Calculated properties

Formula & Space group & Functional & DOS(EF) [per eV per atom] \\
\hline
LaNi2Zn & R-3m, #166 & r2SCAN & 0.54 \\